First-principles data

Calculations on reacted XeF2 (split into Xe (on Ni) and 2 × F (on Si)) on clean (010)-oriented NiSi surface (Pnma convention, b shorter than a and c) (0.89 nm⁻² coverage) with r2SCAN on r2SCAN+rVV10 geometries (remark: the thin slab distorts; the surface is metastable, as it has a lower form; other products may be lower) yield a work function with the adsorbate of 4.75 eV.

With r2SCAN-D4 on a saddle from the learned potential OrbMol-v2, we obtain for oxygen atom transfer between Ru(C6H6) and N2O to give RuO(C6H6) and N2 in the gas phase (remark: not checked against measurements; DFT didn't confirm this saddle) a transition-state electronic energy relative to the separated reactants (triplet path, step 1 of 2) of -36.3 kJ/mol.

With DFT (r2SCAN), we obtain for Ti2Ag (I4/mmm, tetragonal) (relaxed using the r2SCAN functional) a product ρλ of resistivity and mean free path (constant mean free path, along a) of 17.8 ×10⁻¹⁶ Ω m², a product ρλ of resistivity and mean free path (constant mean free path, along c) of 10.8 ×10⁻¹⁶ Ω m² and a product ρλ of resistivity and mean free path (constant mean free path, from the conductivity's mean over directions) of 14.6 ×10⁻¹⁶ Ω m².

With PBEsol (partly with r2SCAN force constants) + T-matrix and Boltzmann transport, we obtain for a Si dopant on a Sn site in rutile SnO2 (neutral charge state, defect density 1×10²⁰ cm⁻³) (remark: the same calculation in r2SCAN missed its lab check) a mean phonon-defect scattering rate from the force-constant change alone (1.5 THz) of 0.50 ns⁻¹, a mean phonon-defect scattering rate from the force-constant change alone (2 THz) of 1.6 ns⁻¹, a mean phonon-defect scattering rate from the force-constant change alone (3 THz) of 19 ns⁻¹, a mean phonon-defect scattering rate from the force-constant change alone (4 THz) of 46 ns⁻¹, a mean phonon-defect scattering rate from the force-constant change alone (6 THz) of 43 ns⁻¹ and a mean phonon-defect scattering rate from the force-constant change alone (8 THz) of 120 ns⁻¹.

With ωB97M-V//ωB97X-D3(BJ), we obtain for gaseous CoH(OH)(CO)2(NO) (remark: spin-contaminated) a ground-state spin multiplicity of 1.

Calculations on the protolysis reaction TiCl4(g) + CH3CH(CH3)OH(g) → Ti(CH3CH(CH3)O)Cl3(g) + HCl(g) with ωB97M-V//ωB97X-D3(BJ) (remark: this method missed its lab check on transition metals' reaction enthalpies) yield a reaction enthalpy at 298 K of -29.2 kJ/mol, a Gibbs energy of reaction at 100 °C and 1 bar of -27.6 kJ/mol, a Gibbs energy of reaction at 200 °C and 1 bar of -26.2 kJ/mol, a Gibbs energy of reaction at 300 °C and 1 bar of -24.8 kJ/mol and a Gibbs energy of reaction at 400 °C and 1 bar of -23.3 kJ/mol.

With DD-PBE0, we obtain for interstitial F in amorphous In-Ga oxide (In:Ga = 1:1) (at a site where it rests at charge -1 as a fluoride ion, with F bonded to In at 2.17 Å, In at 2.18 Å, In at 2.24 Å, Fermi level at the conduction band minimum, against ½F2) (remark: a learned potential made the glass; not checked against measurements; one site in one model) a formation energy (charge -1) of -3.40 eV.

With CCSD(T)//PBE0-D3(BJ), we obtain for the gas-phase reaction P(OiPr)3 + NH3 → P(NH2)(OiPr)2 + iPrOH (remark: not checked against measurements) a reaction enthalpy at 298 K of 45.4 kJ/mol.

Calculations on an In atom (bonded to 6 O; 3.84 Å from the defect) at interstitial H (charge +1; as a hydroxyl; nearest metals Zn at 2.4 Å, Zn at 2.4 Å, In at 2.6 Å, Zn at 2.7 Å and In at 2.9 Å) in a-InGaZnO4 (cooling rate 3 K/ps) with DFT (r2SCAN) (remark: such values missed their lab check, which had only other elements; a learned potential made the glass) yield a quadrupole coupling C_Q of ¹¹⁵In of 248 MHz and a field-gradient asymmetry η of 0.24.

Calculations on a Zn atom (bonded to 4 O and 1 H; to 4 O without the defect; 1.65 Å from the defect) at interstitial H (charge -1; as H on metal; nearest metals Zn at 1.6 Å, Zn at 1.7 Å, In at 2.9 Å, In at 3.1 Å and Zn at 3.3 Å) in amorphous In-Ga-Zn oxide (In:Ga:Zn = 2:1:3) with HSE06 on r2SCAN geometries (remark: such values missed their lab check; a learned potential made the glass; usually not the lowest form at this charge) yield a quadrupole coupling C_Q of ⁶⁷Zn of 15.3 MHz.

Calculations on the fragmentation of gaseous SnF(OH) into SnF and OH⁻ upon electron capture with B2GP-PLYP-D3(BJ)//ωB97X-D3(BJ) (remark: not checked against measurements) yield a thermochemical threshold energy at 0 K of 2.39 eV.

With rev-vdW-DF2, we obtain for the elementary step SiHCl2* + * → SiCl2* + H* on Cu(111) (remark: not checked against measurements) a reaction energy (each species adsorbed separately) of -0.04 eV.

With r2SCAN+rVV10, we obtain for a gain peak (mostly the C-H stretch of CH2 bonded to C and N) in the infrared difference spectrum (after less before, reacting groups only, field normal to the surface, 20 cm-1 line width) of the step Si-H* + Hf(NEtMe)4 → Si-NEtMe* + HfH(NEtMe)3 on Si(100)-(2×1), with one H on each dimer atom (1.2 nm² cell) (remark: not checked against measurements; this method's intensities are noisy on Si and Ge, and weak ones by twofold or more; the product may have lower forms) an infrared intensity gained (per cell, as that of one line of the same height) of 7.5 km/mol.

Calculations on the reaction GeH4 → GeH3* + H* (with the H going to the surface's O) on amorphous HfO2 surface bearing 6.7 OH groups per nm² (cell footprint 1.19 nm²) with r2SCAN+rVV10 (remark: one patch of a glass that a learned potential made; other bonds change too) yield a length of the new H-O bond in the product of 1.00 Å and a length of the new Ge-Hf bond in the product of 3.01 Å.

With a collision-limit estimate on ωB97M-V//PBE0-D3(BJ), we obtain for the gas-phase reaction BHI2 → BHI + I (remark: not checked against measurements) a log10 of an upper bound on the high-pressure rate constant in s⁻¹ (200 °C) of -20.6, a log10 of an upper bound on the high-pressure rate constant in s⁻¹ (300 °C) of -14.1 and a log10 of an upper bound on the high-pressure rate constant in s⁻¹ (400 °C) of -9.6.

Calculations on the reaction Co(tmeda)(C2H4)Cl* → Co(tmeda)Cl* + C2H4* on Al/Co-terminated CoAl(110) (tmeda: tetramethylethylenediamine) with rev-vdW-DF2 (remark: this method puts whole depositions too far uphill; a pose with a barely broken bond is lower) yield a reaction energy (each species adsorbed separately) of -0.56 eV.